{"compound": "Y₆Rh₂Zn", "space_group": "Immm", "method": "r²SCAN", "first-neighbor distance r(Rh–Rh) [Å]": 2.65, "shortest Y–Rh bond length [Å]": 2.71, "shortest Y–Zn bond length [Å]": 3.06}
{"compound": "TaPt₁₄Cu", "space_group": "P4/mmm", "method": "r²SCAN", "shortest Pt–Cu bond length [Å]": 2.74, "first-neighbor distance r(Pt–Pt) [Å]": 2.74, "shortest Ta–Pt bond length [Å]": 2.74}
{"compound": "InPSe₂S₂", "space_group": "C2", "method": "r2SCAN+rVV10", "shortest P–S bond length [Å]": 2.05, "shortest P–Se bond length [Å]": 2.21, "shortest In–S bond length [Å]": 2.52}
{"compound": "Ba₂MgZn₄Al₃", "space_group": "P-4m2", "method": "r²SCAN", "shortest Zn–Al bond length [Å]": 2.66, "shortest Mg–Zn bond length [Å]": 2.73, "shortest Ba–Al bond length [Å]": 3.51}
{"compound": "Ta6V3Co3C2", "space_group": "Imm2", "method": "r²SCAN", "shortest Ta–C bond length [Å]": 2.15, "shortest V–Co bond length [Å]": 2.39, "first-neighbor distance r(V–V) [Å]": 2.51}
{"compound": "Pr₄CuO₇", "space_group": "C2/m", "method": "r²SCAN", "shortest Cu–O bond length [Å]": 1.91, "shortest Pr–O bond length [Å]": 2.27}
{"compound": "Fr₂Cl₁₃", "space_group": "P-1", "method": "r2SCAN+rVV10", "first-neighbor distance r(Cl–Cl) [Å]": 2.08, "shortest Fr–Cl bond length [Å]": 3.50}
{"compound": "TlBiP₂Se₆", "space_group": "P2₁/c", "method": "r2SCAN+rVV10", "shortest P–Se bond length [Å]": 2.16, "shortest Bi–Se bond length [Å]": 2.89, "shortest Tl–Se bond length [Å]": 3.26}
{"compound": "Ba₂Au₃Sn₄Sb", "space_group": "P-4m2", "method": "r²SCAN", "shortest Au–Sn bond length [Å]": 2.72, "shortest Sn–Sb bond length [Å]": 2.92, "shortest Ba–Sn bond length [Å]": 3.72}
{"compound": "Pr₂Ge₂O₇", "space_group": "P1", "method": "r²SCAN", "shortest Ge–O bond length [Å]": 1.71, "shortest Pr–O bond length [Å]": 2.33}
{"compound": "Y₂ScAg", "space_group": "P4mm", "method": "r²SCAN", "shortest Sc–Ag bond length [Å]": 2.93, "shortest Y–Ag bond length [Å]": 3.19, "shortest Y–Sc bond length [Å]": 3.44}
{"compound": "Eu₂Ir₃Ga₉", "space_group": "Cmcm", "method": "r²SCAN", "shortest Ir–Ga bond length [Å]": 2.59, "shortest Eu–Ga bond length [Å]": 3.06}
{"compound": "La₂AmO₅", "space_group": "C2/c", "method": "r²SCAN", "shortest Am–O bond length [Å]": 2.13, "shortest La–O bond length [Å]": 2.32}
{"compound": "Mg₅Pd₂Sn₂", "space_group": "Cmce", "method": "r²SCAN", "shortest Mg–Pd bond length [Å]": 2.53, "shortest Mg–Sn bond length [Å]": 3.05}
{"compound": "MgMn₃CrO₈", "space_group": "C2/m", "method": "r2SCAN+U", "shortest Mn–O bond length [Å]": 1.88, "shortest Cr–O bond length [Å]": 2.01, "shortest Mg–O bond length [Å]": 2.08}
{"compound": "Ba2Y2Zn8O13", "space_group": "Cm", "method": "r²SCAN", "shortest Zn–O bond length [Å]": 1.86, "shortest Y–O bond length [Å]": 2.10, "shortest Ba–O bond length [Å]": 2.68}
{"compound": "CaSn", "space_group": "Cmcm", "method": "r²SCAN", "first-neighbor distance r(Sn–Sn) [Å]": 2.93, "shortest Ca–Sn bond length [Å]": 3.25}
{"compound": "Nb2VSb", "space_group": "P42/mmc", "method": "r²SCAN", "first-neighbor distance r(V–V) [Å]": 2.58, "first-neighbor distance r(Nb–Nb) [Å]": 2.60, "shortest Nb–Sb bond length [Å]": 2.89}
{"compound": "Hf₅MnRh₄", "space_group": "P4/mmm", "method": "r²SCAN", "shortest Hf–Mn bond length [Å]": 2.76, "shortest Hf–Rh bond length [Å]": 2.78}
{"compound": "Ba₂GaPuS₅", "space_group": "Cmc2₁", "method": "r2SCAN+rVV10", "shortest Ga–S bond length [Å]": 2.22, "shortest Pu–S bond length [Å]": 2.68, "shortest Ba–S bond length [Å]": 3.10}
{"compound": "La₂Pd₈P", "space_group": "Amm2", "method": "r²SCAN", "shortest Pd–P bond length [Å]": 2.27, "first-neighbor distance r(Pd–Pd) [Å]": 2.68, "shortest La–Pd bond length [Å]": 2.98}
{"compound": "Zr₄Ta₃", "space_group": "I4/mmm", "method": "r²SCAN", "first-neighbor distance r(Ta–Ta) [Å]": 2.80, "shortest Zr–Ta bond length [Å]": 2.94}
{"compound": "SrCaZn2In2", "space_group": "P-3m1", "method": "r²SCAN", "shortest Zn–In bond length [Å]": 2.75, "shortest Ca–Zn bond length [Å]": 3.18, "shortest Sr–In bond length [Å]": 3.54}
{"compound": "Li₄CoF₆", "space_group": "Cmcm", "method": "r2SCAN+U", "shortest Li–F bond length [Å]": 1.92, "shortest Co–F bond length [Å]": 2.03}
{"compound": "Rh2Pd3Pt3", "space_group": "Pmmm", "method": "r²SCAN", "first-neighbor distance r(Pd–Pd) [Å]": 2.75, "shortest Pd–Pt bond length [Å]": 2.75, "shortest Rh–Pt bond length [Å]": 2.75}
{"compound": "Rb2SrNpO4", "space_group": "P2/m", "method": "r²SCAN", "shortest Np–O bond length [Å]": 2.19, "shortest Sr–O bond length [Å]": 2.52, "shortest Rb–O bond length [Å]": 2.87}
{"compound": "Li2Mg2RhPdZn2", "space_group": "P-4m2", "method": "r²SCAN", "shortest Li–Zn bond length [Å]": 2.64, "shortest Rh–Zn bond length [Å]": 2.64, "shortest Li–Mg bond length [Å]": 2.66, "shortest Mg–Pd bond length [Å]": 2.68}
{"compound": "antiferroelectric NH₄H₂PO₄", "method": "r2SCAN+rVV10", "shortest H–O bond length [Å]": 1.00, "shortest N–H bond length [Å]": 1.03, "shortest P–O bond length [Å]": 1.50}
{"compound": "La2Sb2O7", "space_group": "P1", "method": "r²SCAN", "shortest Sb–O bond length [Å]": 1.96, "shortest La–O bond length [Å]": 2.29}
{"compound": "SrIr4In8", "space_group": "I4/mmm", "method": "r²SCAN", "shortest Ir–In bond length [Å]": 2.79, "shortest Sr–In bond length [Å]": 3.19}
{"compound": "CuP₄O₁₁", "space_group": "P-1", "method": "r2SCAN+U", "shortest P–O bond length [Å]": 1.45, "shortest Cu–O bond length [Å]": 1.94}
{"compound": "Mn₂TaSe₄", "space_group": "P-1", "method": "r²SCAN", "shortest Mn–Se bond length [Å]": 2.51, "shortest Ta–Se bond length [Å]": 2.54}